Formula  Space group  Case  Method  Remark  Result
alpha-alumina  R-3c, no. 167  Cr<sub>Al</sub>, charge +2, spin 1/2, about C1 symmetry, nucleus: O with 3 Al at 1.88 to 2.02 Å and 1 Cr at 1.96 Å, 1.96 Å from the atom with the most spin  PBEsol on HSE06 geometries  -  isotropic ¹⁷O hyperfine coupling a -1.18 MHz; axial ¹⁷O hyperfine coupling b (A∥ = a + 2b) -4.47 MHz; quadrupole coupling eQVzz/h of ¹⁷O 3.16 MHz; net spin on the atom (in its Voronoi cell) 0.015 electrons
baddeleyite-type hafnium oxide  -  Al<sub>Hf</sub>-Cu<sub>i</sub> pair, charge +3, spin 1/2, about C1 symmetry, nucleus: O with 3 Hf at 2.05 to 2.14 Å, 2.53 Å from the atom with the most spin  HSE06  -  isotropic ¹⁷O hyperfine coupling a -19.6 MHz; axial ¹⁷O hyperfine coupling b (A∥ = a + 2b) -20.3 MHz; quadrupole coupling eQVzz/h of ¹⁷O -1.20 MHz; field-gradient asymmetry η 0.64; net spin on the atom (in its Voronoi cell) 0.119 electrons; net s spin on the atom (in its PAW sphere) 0.003 electrons
magnesium oxide  -  Rh<sub>Mg</sub>, charge 0, spin 1/2, about D4h symmetry, nucleus: O with 5 Mg at 1.98 to 2.09 Å and 1 Rh at 2.28 Å, 2.28 Å from the atom with the most spin, mean of 2 alike  r2SCAN on HSE06 geometries  in a test radical the isotropic part was over 25% off the all-electron value  isotropic ¹⁷O hyperfine coupling a -85.2 MHz; axial ¹⁷O hyperfine coupling b (A∥ = a + 2b) -15.9 MHz
A-type lanthanum oxide  -  N<sub>O</sub>-Sr<sub>La</sub> pair, charge +3, spin 1/2, on the O site with 4 La at a mean 2.39 Å, about C1 symmetry, nucleus: O with 6 La at 2.60 to 2.80 Å, 3.23 Å from the atom with the most spin  DD-PBE0 on HSE06 geometries  -  isotropic ¹⁷O hyperfine coupling a -1.55 MHz; axial ¹⁷O hyperfine coupling b (A∥ = a + 2b) -1.58 MHz; net spin on the atom (in its Voronoi cell) 0.010 electrons
beta-gallium oxide  -  Fe<sub>Ga</sub>-Li<sub>Ga</sub> pair, charge +1, spin 3, on the Ga site with 4 O at a mean 1.84 Å and the Ga site with 6 O at a mean 2.00 Å, about C1 symmetry, nucleus: O with 1 Fe at 1.71 Å, 1 Li at 1.96 Å and 1 Ga at 2.04 Å, 1.71 Å from the atom with the most spin  r2SCAN on HSE06 geometries  in a test radical the isotropic part was over 25% off the all-electron value  isotropic ¹⁷O hyperfine coupling a -6.36 MHz; axial ¹⁷O hyperfine coupling b (A∥ = a + 2b) 6.31 MHz
HZO  Pc, no. 7  Ga<sub>Hf</sub>-N<sub>O</sub> pair, polar orthorhombic phase, Hf and Zr in alternate (001) planes, charge +1, spin 1/2, on the O site with 2 Hf and 1 Zr at a mean 2.11 Å, about C1 symmetry, nucleus: O with 1 Hf at 2.11 Å, 2 Zr at 2.11 to 2.23 Å and 1 Ga at 2.15 Å, 2.97 Å from the atom with the most spin  r2SCAN on HSE06 geometries  in a test radical the isotropic part was over 25% off the all-electron value  isotropic ¹⁷O hyperfine coupling a -2.44 MHz; axial ¹⁷O hyperfine coupling b (A∥ = a + 2b) -1.21 MHz
ZrSiO4  I41/amd  interstitial H next to interstitial H, charge -1, spin 1/2, about C1 symmetry, nucleus: O with 1 Si at 1.61 Å and 2 Zr at 2.18 to 2.19 Å, 2.19 Å from the atom with the most spin  PBEsol on HSE06 geometries  this charge is never the stable one  isotropic ¹⁷O hyperfine coupling a 4.27 MHz; axial ¹⁷O hyperfine coupling b (A∥ = a + 2b) -0.88 MHz; quadrupole coupling eQVzz/h of ¹⁷O -2.53 MHz; net spin on the atom (in its Voronoi cell) 0.021 electrons
alpha-quartz SiO2  P3221  Zr on Si's site next to interstitial F, charge 0, spin 1/2, about C1 symmetry, nucleus: O with 1 Si at 1.67 Å and 1 Zr at 2.16 Å, with the most spin  HSE06  -  isotropic ¹⁷O hyperfine coupling a -41.8 MHz; axial ¹⁷O hyperfine coupling b (A∥ = a + 2b) -120 MHz; quadrupole coupling eQVzz/h of ¹⁷O -11.3 MHz; field-gradient asymmetry η 0.45; net spin on the atom (in its Voronoi cell) 0.744 electrons; net s spin on the atom (in its PAW sphere) 0.011 electrons
hafnon (hafnium silicate)  -  La<sub>Hf</sub>, charge 0, spin 1/2, about C1 symmetry, nucleus: O with 1 Si at 1.65 Å and 1 Hf at 2.09 Å, with the most spin  r2SCAN on HSE06 geometries  the defect's images may have set the spin's place; in a test radical the isotropic part was over 25% off the all-electron value  isotropic ¹⁷O hyperfine coupling a -78.3 MHz; axial ¹⁷O hyperfine coupling b (A∥ = a + 2b) -81.3 MHz
cassiterite (tin dioxide)  -  Al<sub>Sn</sub>-F<sub>O</sub> pair, charge +1, spin 1/2, about Cs symmetry, nucleus: O with 1 Al at 2.04 Å and 2 Sn at 2.24 Å, with the most spin  HSE06  -  isotropic ¹⁷O hyperfine coupling a -54.3 MHz; axial ¹⁷O hyperfine coupling b (A∥ = a + 2b) -129 MHz; quadrupole coupling eQVzz/h of ¹⁷O -12.8 MHz; field-gradient asymmetry η 0.12; net spin on the atom (in its Voronoi cell) 0.872 electrons; net s spin on the atom (in its PAW sphere) 0.013 electrons
cubic Y2O3  Ia-3  Sb on Y's site, charge +1, spin 1/2, on the Y site with 6 O at a mean 2.28 Å, about C3 symmetry, nucleus: O with 1 Sb at 2.22 Å and 3 Y at 2.29 to 2.35 Å, 2.22 Å from the atom with the most spin, mean of 3 alike  r2SCAN on HSE06 geometries  this charge is never the stable one; in a test radical the isotropic part was over 25% off the all-electron value  isotropic ¹⁷O hyperfine coupling a -81.7 MHz; axial ¹⁷O hyperfine coupling b (A∥ = a + 2b) -17.0 MHz
bixbyite In2O3  Ia-3  Ga on In's site next to interstitial O, charge +1, spin 1/2, on the In site with 6 O at a mean 2.19 Å, about C1 symmetry, nucleus: O with 1 O at 1.32 Å and 2 In at 2.23 Å, 1.32 Å from the atom with the most spin  HSE06  -  isotropic ¹⁷O hyperfine coupling a -33.8 MHz; axial ¹⁷O hyperfine coupling b (A∥ = a + 2b) -65.6 MHz; quadrupole coupling eQVzz/h of ¹⁷O -14.4 MHz; field-gradient asymmetry η 0.75; net spin on the atom (in its Voronoi cell) 0.362 electrons; net s spin on the atom (in its PAW sphere) 0.006 electrons
tetragonal strontium titanate  I4/mcm, no. 140  Al<sub>Ti</sub>-F<sub>O</sub> pair, charge +1, spin 1/2, on the O site with 4 Sr and 2 Ti at a mean 2.49 Å, about C1 symmetry, nucleus: O with 2 Ti at 1.93 to 1.99 Å and 2 Sr at 2.65 to 2.66 Å, 2.83 Å from the atom with the most spin  HSE06  some of the distortion may be the host's own  isotropic ¹⁷O hyperfine coupling a -5.51 MHz; axial ¹⁷O hyperfine coupling b (A∥ = a + 2b) -5.07 MHz; quadrupole coupling eQVzz/h of ¹⁷O -1.30 MHz; field-gradient asymmetry η 0.75; net spin on the atom (in its Voronoi cell) 0.029 electrons; net s spin on the atom (in its PAW sphere) 0.001 electrons
tetragonal germanium dioxide  -  Tc<sub>Ge</sub>, charge +2, spin 1/2, about D2h symmetry, nucleus: O with 3 Ge at 1.89 to 1.90 Å, 3.44 Å from the atom with the most spin, mean of 4 alike  HSE06  -  isotropic ¹⁷O hyperfine coupling a -5.36 MHz; axial ¹⁷O hyperfine coupling b (A∥ = a + 2b) -1.77 MHz; quadrupole coupling eQVzz/h of ¹⁷O 8.26 MHz; field-gradient asymmetry η 0.16; net spin on the atom (in its Voronoi cell) 0.009 electrons; net s spin on the atom (in its PAW sphere) 0.001 electrons
zinc oxide  -  Cu<sub>Zn</sub>-Na<sub>Zn</sub> pair, charge -1, spin 1/2, about Cs symmetry, nucleus: O with 3 Zn at 1.96 to 1.98 Å and 1 Cu at 1.99 Å, 1.99 Å from the atom with the most spin  DD-PBE0 on HSE06 geometries  -  isotropic ¹⁷O hyperfine coupling a -4.27 MHz; axial ¹⁷O hyperfine coupling b (A∥ = a + 2b) -4.83 MHz; quadrupole coupling eQVzz/h of ¹⁷O -0.66 MHz; net spin on the atom (in its Voronoi cell) 0.024 electrons
monoclinic ZrO2  P21/c  Pb on Zr's site, charge -1, spin 1/2, about C1 symmetry, nucleus: O with 2 Zr at 2.00 to 2.10 Å and 1 Pb at 2.19 Å, 2.19 Å from the atom with the most spin  r2SCAN on HSE06 geometries  this charge is never the stable one; in a test radical the isotropic part was over 25% off the all-electron value  isotropic ¹⁷O hyperfine coupling a -61.5 MHz; axial ¹⁷O hyperfine coupling b (A∥ = a + 2b) -14.7 MHz